GaMn4C2As (space group P-6m2, hexagonal) | DFT (PBEsol) | length of lattice vector a: 2.920 Å | cell length c: 11.58 Å | density: 7.540 g/cm^3 | average nearest-neighbour interatomic distance: 2.100 Å | separation of the closest pair of atoms: 1.941 Å
Be2H4BNO3F2 (space group R3), Ge substituting for B, 1 in 4 | HSE06+D3 | length of lattice vector a: 4.497 Å | cell length c: 19.24 Å | average distance from the dopant site to its 3 nearest neighbors: 1.755 Å | relative variation of the volume per atom: 3.312 %
CaZn2Sb2 (space group Amm2), Sn substituting for Sb (8-fold site), 1 in 12 | r2SCAN meta-GGA | length of lattice vector a: 4.338 Å | lattice constant b: 4.270 Å | cell length c: 13.94 Å | average distance from the dopant site to its 8 nearest neighbors: 2.991 Å | relative variation of the volume per atom: -0.175 %
Fe3Si (space group Fm-3m, cubic), Mn dopant on a Si site, 1 in 8 | DFT (PBEsol) | length of lattice vector a: 5.532 Å | average distance from the dopant site to its 8 nearest neighbors: 2.391 Å | relative variation of the volume per atom: 0.217 %
Mo2W3TaN6 (space group P3m1, trigonal), Cr dopant on a Mo site (site 1 of 2), 25% Cr | DFT (PBEsol) | length of lattice vector a: 2.960 Å | cell length c: 18.44 Å | average distance from the dopant site to its 4 nearest neighbors: 1.841 Å | relative variation of the volume per atom: -0.700 %
SnAu5 (space group R32, rhombohedral), Re dopant on an Au site (next to 10 Au and 2 Sn), 1 in 20 | r2SCAN meta-GGA | length of lattice vector a: 5.159 Å | cell length c: 14.25 Å | average distance from the dopant site to its 12 nearest neighbors: 2.903 Å | relative variation of the volume per atom: -0.838 %
Hf2Sn2S7Se (space group Pm), Bi substituting for Sn (next to 4 S and 2 Se), 1 in 4 | r²SCAN+D3(BJ) | length of lattice vector a: 6.473 Å | lattice constant b: 3.675 Å | cell length c: 11.98 Å | average distance from the dopant site to its 6 nearest neighbors: 2.718 Å | relative variation of the volume per atom: 1.326 %
γ-Ti3O5, Se dopant on an O site (site 1 of 3), 1 in 20 | r2SCAN meta-GGA | length of lattice vector a: 10.07 Å | lattice constant b: 5.180 Å | cell length c: 7.390 Å | average distance from the dopant site to its 4 nearest neighbors: 2.418 Å | relative variation of the volume per atom: 4.865 %
Ag2Al7 (space group P-31m) | r2SCAN meta-GGA | length of lattice vector a: 5.003 Å | cell length c: 6.743 Å | density: 4.597 g/cm^3 | average nearest-neighbour interatomic distance: 2.780 Å | separation of the closest pair of atoms: 2.761 Å
Fe2Ba3O8 (space group R-3m, rhombohedral) | r2SCAN meta-GGA | length of lattice vector a: 5.713 Å | cell length c: 21.47 Å | density: 5.350 g/cm^3 | average nearest-neighbour interatomic distance: 1.930 Å | mean separation ⟨d⟩ between iron and its 4 closest neighbors: 1.717 Å
AsP (space group P2/m, monoclinic) | rVV10 | length of lattice vector a: 4.298 Å | lattice constant b: 3.635 Å | cell length c: 5.712 Å | density: 4.047 g/cm^3 | average nearest-neighbour interatomic distance: 2.352 Å | cell angle beta (conventional cell): 103.2 °
BiCu2La3O8 (space group P4mm, tetragonal), Cr dopant on a Cu site (site 1 of 2), 1 in 4 | r2SCAN meta-GGA | length of lattice vector a: 3.989 Å | cell length c: 12.62 Å | average distance from the dopant site to its 4 nearest neighbors: 1.947 Å | relative variation of the volume per atom: 0.856 %
Hf2Zr6CN7 (space group P-1), Nb substituting for Zr (site 3 of 3), 1 in 12 | r2SCAN meta-GGA | length of lattice vector a: 3.233 Å | lattice constant b: 7.244 Å | cell length c: 8.565 Å | average distance from the dopant site to its 6 nearest neighbors: 2.312 Å | relative variation of the volume per atom: -0.655 %
AlAg3La (space group I4mm, tetragonal) | r2SCAN meta-GGA | length of lattice vector a: 4.401 Å | cell length c: 11.35 Å
pyrite-type CdSe2 (space group Pa-3, cubic) | r2SCAN meta-GGA | length of lattice vector a: 6.682 Å; vs observed: a = 6.615 Å (pyrite type, high-pressure phase)
Pd (space group Fm-3m, cubic), Ta substitutional, 6.25% Ta | r2SCAN meta-GGA | length of lattice vector a: 3.914 Å | average distance from the dopant site to its 12 nearest neighbors: 2.738 Å | relative variation of the volume per atom: 0.444 %
Pb3CdSSe3 (space group Imm2) | r²SCAN+rVV10 | length of lattice vector a: 4.102 Å | lattice constant b: 8.550 Å | cell length c: 12.26 Å | density: 7.746 g/cm^3 | average nearest-neighbour interatomic distance: 2.774 Å | average layer-to-layer distance: 6.130 Å
Zr3C (space group R-3m, rhombohedral) | r2SCAN meta-GGA | length of lattice vector a: 3.286 Å | cell length c: 24.23 Å | density: 6.281 g/cm^3 | average nearest-neighbour interatomic distance: 2.550 Å | separation of the closest pair of atoms: 2.305 Å
güggenite (Cu2MgO3), C dopant on an O site (5-fold site), 16.7% C | r2SCAN meta-GGA | length of lattice vector a: 4.040 Å | lattice constant b: 9.375 Å | cell length c: 3.139 Å | average distance from the dopant site to its 5 nearest neighbors: 2.091 Å | relative variation of the volume per atom: -0.599 %
GaPtHf (space group P-62c, hexagonal), In dopant on a Ga site, 1 in 12 | r2SCAN meta-GGA | length of lattice vector a: 7.158 Å | cell length c: 7.047 Å | average distance from the dopant site to its 4 nearest neighbors: 2.725 Å | relative variation of the volume per atom: 0.926 %
SnPd5Se (space group P4/mmm, tetragonal), Ge dopant on a Sn site, 1 in 4 | r2SCAN meta-GGA | length of lattice vector a: 4.099 Å | cell length c: 6.894 Å | average distance from the dopant site to its 12 nearest neighbors: 2.787 Å | relative variation of the volume per atom: -0.846 %
YInAl4N6 (space group Cm), Ge substituting for Al (site 1 of 2), 1 in 12 | r2SCAN meta-GGA | length of lattice vector a: 5.723 Å | lattice constant b: 9.983 Å | cell length c: 5.152 Å | average distance from the dopant site to its 4 nearest neighbors: 1.864 Å | relative variation of the volume per atom: 1.017 %
MgSr2Ba (space group C2/m, monoclinic) | r2SCAN meta-GGA | length of lattice vector a: 8.585 Å | lattice constant b: 8.585 Å | cell length c: 11.51 Å
D03 AlCu3, Sb dopant on an Al site, 1 in 8 | r2SCAN meta-GGA | length of lattice vector a: 5.828 Å | average distance from the dopant site to its 8 nearest neighbors: 2.602 Å | relative variation of the volume per atom: 2.394 %